Simulation summary

| Crystal | System | Functional | Remark | Wall energy [mJ/m²] | Barrier for the whole wall to move one step (with oxygen staying in its cation tetrahedron) [mJ/m²] |
|---|---|---|---|---|---|
| (010)-oriented 180° domain boundary in polar orthorhombic HfO2, space group Pca2_1 | with the tetragonal pattern reversed and the polar layers in register, which is locally Pbca, strained across the polar axis by 0% along a and -1.5% along b | LDA on r²SCAN+rVV10 geometries | not checked against measurements | -56.6 | 590.9 |